Si₂Cl₆* → 2 SiCl₃* over Ni-covered, Si-terminated NiSi₂(111) at an Ni density of 15.6 nm⁻², cell cross-section 1.15 nm^2 | harmonic transition-state theory on RPBE//rev-vdW-DF2 (remark: only an estimate, as no saddle converged; further bonds break past the saddle) | log10 of the reverse rate constant in s⁻¹ at 300 °C, per site at unit coverages: -5.4 | base-10 logarithm of the reactive sticking coefficient at 300 °C: -9.3
reaction Ru(CH3)Cp(CO)* → Ru(CH3)(Cp)* + CO* on Ru(0001) | harmonic transition-state theory on RPBE//rev-vdW-DF2 (remark: an adsorbate's ring lies on the surface, and has nearly left its metal) | log10 of the reverse rate constant in s⁻¹ at 300 °C, per site at unit coverages: 9.1
the reaction Al(CH3)3I* + ZrI3* → Al(CH3)2I* + Zr(CH3)I3* on Al-terminated D023-ZrAl3(110) | harmonic transition-state theory on rev-vdW-DF2 (remark: this method missed its lab check on barriers; the saddle is only one stage's, and another may be higher; the barrier may be too low, as DFT didn't follow the whole path; DFT didn't follow the whole path) | log10 of the reverse rate constant in s⁻¹ at 300 °C, per site at unit coverages: 4.2
Si₃H₈* → SiH₃SiH₂* + SiH₃* over CsCl-type RuSi(110) terminated by Ru and Si, Si precoverage 14.4 nm⁻², cell cross-section 0.97 nm^2 | harmonic transition-state theory on optB88-vdW//rev-vdW-DF2 (remark: the same calculation in rev-vdW-DF2 missed its lab check on clean surfaces' barriers; the surface itself rearranges) | log10 of the reverse rate constant in s⁻¹ at 300 °C, per site at unit coverages: -4.5
reaction SiH3CH3* → CH3* + SiH3* on Si-terminated MnP-type RhSi(011) (axes b < a < c) precovered with 20.2 Rh per nm², cell cross-section 1.58 nm^2 | harmonic transition-state theory on RPBE//rev-vdW-DF2 (remark: the path may rise further; only an estimate, as no saddle converged; further bonds break past the saddle) | log10 of the reverse rate constant in s⁻¹ at 300 °C, per site at unit coverages: -0.9 | base-10 logarithm of the reactive sticking coefficient at 300 °C: 0.0
dissociation of adsorbed Si₃H₈ into adsorbed SiH₃SiH₂ and SiH₃ on Ni/Si-terminated NiSi(010) (lattice parameters b < a < c) | harmonic transition-state theory on optB88-vdW//rev-vdW-DF2 (remark: the same calculation in rev-vdW-DF2 missed its lab check on barriers; a pose with a barely broken bond is lower) | log10 of the reverse rate constant in s⁻¹ at 300 °C, per site at unit coverages: -1.6
reaction AlCpI* → AlI* + (Cp)* on Al/Cu-terminated η2-CuAl(001) (axes b < c < a) | harmonic transition-state theory on r²SCAN+rVV10//rev-vdW-DF2 (remark: the same calculation in rev-vdW-DF2 missed its lab check on barriers; the saddle has no imaginary mode on a rigid slab) | log10 of the reverse rate constant in s⁻¹ at 300 °C, per site at unit coverages: 6.1
Langmuir–Hinshelwood reaction O* + H₂O* → 2 OH* on Rh(100) | harmonic transition-state theory on rev-vdW-DF2 (remark: this method missed its lab check on barriers; a lower minimum than the products' lies just after the saddle; the saddle is mainly another motion than the bond's breaking) | log10 of the reverse rate constant in s⁻¹ at 300 °C, per site at unit coverages: 10.1
H transfer from adsorbed CH₄ to the Mo/Si-terminated tetragonal MoSi₂(110) surface to give CH₃* and H* | harmonic transition-state theory on RPBE//rev-vdW-DF2 | log10 of the reverse rate constant in s⁻¹ at 300 °C, per site at unit coverages: 9.9 | base-10 logarithm of the reactive sticking coefficient at 300 °C: -11.5
dissociation of adsorbed CH₃CH₂OH into adsorbed CH₃CHOH and H on Cl-precovered Mo(110) (8.9 Cl atoms per nm²), cell cross-section 1.12 nm^2 | harmonic transition-state theory on r²SCAN+rVV10//rev-vdW-DF2 (remark: the same calculation in rev-vdW-DF2 missed its lab check on clean surfaces' barriers; the layer rearranges into a higher form than its reference, and a lower one may exist; an adsorbed state may be short-lived; only an estimate, as no saddle converged) | log10 of the reverse rate constant in s⁻¹ at 300 °C, per site at unit coverages: 11.9
the reaction cyclo[C(CH3)(SiI3)CHCHCHCH]* → cyclo[C(CH3)(SiI2)CHCHCHCH]* + I* on Si-terminated HfSi(210) (axes b < c < a) | harmonic transition-state theory on rev-vdW-DF2 (remark: this method missed its lab check on barriers; the barrier may be too low, as DFT didn't follow the whole path; it probably has a faster way to split) | log10 of the reverse rate constant in s⁻¹ at 300 °C, per site at unit coverages: -2.1 | base-10 logarithm of the reactive sticking coefficient at 300 °C: 0.0
Si₂H₆* → 2 SiH₃* on mixed Co/Si-terminated CoSi(100) with 3.4 CO/nm² preadsorbed, cell cross-section 1.17 nm^2 | harmonic transition-state theory on rev-vdW-DF2 (remark: this method missed its lab check on clean surfaces' barriers) | log10 of the reverse rate constant in s⁻¹ at 300 °C, per site at unit coverages: 4.6 | log10 of the reactive uptake coefficient at 300 °C, excluding site blocking by the layer: 0.0
SiI₂N(CH₃)₂* → SiIN(CH₃)₂* + I* elementary reaction on Si-terminated ZrSi₂ ((021) facet, axes c < a < b) | harmonic transition-state theory on optB88-vdW//rev-vdW-DF2 (remark: the same calculation in rev-vdW-DF2 missed its lab check on barriers; no saddle was found on the path) | log10 of the reverse rate constant in s⁻¹ at 300 °C, per site at unit coverages: 4.0
BH₂N(C(CH₃)(NCH₃))(CH₃)* → Me-amd* + BH₂* on the Co(0001) surface, Me-amd: N,N'-dimethylacetamidinate | harmonic transition-state theory on RPBE//rev-vdW-DF2 | log10 of the reverse rate constant in s⁻¹ at 300 °C, per site at unit coverages: 10.6 | base-10 logarithm of the reactive sticking coefficient at 300 °C: -8.5
reaction TiCp2* + H* → Ti(Cp)* + CpH* on Si-terminated TiSi(210) (axes b < c < a) | harmonic transition-state theory on RPBE//rev-vdW-DF2 (remark: the path may rise further; only an estimate, as no saddle converged) | log10 of the reverse rate constant in s⁻¹ at 300 °C, per site at unit coverages: 2.9
elementary step CH₂CHCH* → CHCHCH* + H* on δ-phase Ni₂Si(100) in the b < a < c axis setting (Ni termination) with Si pre-adsorbed at 15.3 per nm², cell cross-section 1.05 nm^2 | harmonic transition-state theory on rev-vdW-DF2 (remark: this method missed its lab check on clean surfaces' barriers) | log10 of the reverse rate constant in s⁻¹ at 300 °C, per site at unit coverages: 2.1
the reaction Ti(N(CH3)2)2Cl2* → Ti(N(CH3)2)2Cl* + Cl* on Al-terminated Al3Ti(110) precovered with 8.6 C per nm², 1.4 nm² cell | harmonic transition-state theory on RPBE//rev-vdW-DF2 (remark: the surface itself rearranges; the layer rearranges into a higher form than its reference, and a lower one may exist; an adsorbed state may be short-lived; the layer rearranges into a lower form than its reference; the layer has a lower arrangement that the search missed; the barrier may be too high, as the path starts above the reactants' lowest state; counts from the reactant's rearranged layer; may include a further rebuilding of the surface; the barrier may be too low, as DFT didn't follow the whole path) | log10 of the reverse rate constant in s⁻¹ at 300 °C, per site at unit coverages: 3.0
surface reaction HCOOH(ads) → COOH(ads) + H(ads) on Cp-covered Ir(111) (1.9 Cp nm⁻²), cell cross-section 1.61 nm^2 | harmonic transition-state theory on RPBE//rev-vdW-DF2 (remark: the layer has a lower arrangement that the search missed) | log10 of the reverse rate constant in s⁻¹ at 300 °C, per site at unit coverages: 4.1
CH₃CH(CH₃)CH₃(ads) → CH₃CH(CH₂)CH₃(ads) + H(ads) on Al/Cu-terminated θ-CuAl₂(101) | harmonic transition-state theory on RPBE//rev-vdW-DF2 | log10 of the reverse rate constant in s⁻¹ at 300 °C, per site at unit coverages: 0.9 | base-10 logarithm of the reactive sticking coefficient at 300 °C: -19.2
reaction Ni(dmap)2* → Ni(dmap)* + dmap* on Al-terminated NiAl(100), dmap: 1-dimethylamino-2-propoxide | harmonic transition-state theory on optB88-vdW//rev-vdW-DF2 (remark: the same calculation in rev-vdW-DF2 missed its lab check on barriers) | log10 of the reverse rate constant in s⁻¹ at 300 °C, per site at unit coverages: 4.7 | base-10 logarithm of the reactive sticking coefficient at 300 °C: 0.0
Ni(PF₃)₃* → Ni(PF₃)₂* + PF₃* on Al-terminated Ni₂Al₃(101̄1) | harmonic transition-state theory on optB88-vdW//rev-vdW-DF2 (remark: the same calculation in rev-vdW-DF2 missed its lab check on barriers; an adsorbate has partly split; no saddle was found on the path) | log10 of the reverse rate constant in s⁻¹ at 300 °C, per site at unit coverages: -5.3
reaction SiH3CH3* → CH3* + SiH3* on Si-terminated NbSi2(10-12) precovered with 7.8 CH3 per nm², cell cross-section 1.53 nm^2 | harmonic transition-state theory on optB88-vdW//rev-vdW-DF2 (remark: the same calculation in rev-vdW-DF2 missed its lab check on clean surfaces' barriers; the surface itself rearranges; the layer rearranges into a higher form than its reference, and a lower one may exist; the barrier may be far too high, as the path may not begin at the reactant's lowest pose; may include a further rebuilding of the surface; only an estimate, as no saddle converged) | log10 of the reverse rate constant in s⁻¹ at 300 °C, per site at unit coverages: 2.9
elementary step SiH₂I₂* → SiH₂I* + I* on the Si-precovered (7.6 per nm²) Si-terminated IrSi(011) surface, axes b < a < c, cell cross-section 1.57 nm^2 | harmonic transition-state theory on rev-vdW-DF2 (remark: this method missed its lab check on clean surfaces' barriers; the surface itself rearranges; DFT didn't follow the whole path) | log10 of the reverse rate constant in s⁻¹ at 300 °C, per site at unit coverages: 2.2
the reaction O3* → O2* + O* on Ni(111) | harmonic transition-state theory on optB88-vdW//rev-vdW-DF2 (remark: the same calculation in rev-vdW-DF2 missed its lab check on barriers; it probably has a faster way to split; no saddle, as the path falls straight to the products; further bonds break past the saddle) | log10 of the reverse rate constant in s⁻¹ at 300 °C, per site at unit coverages: -8.7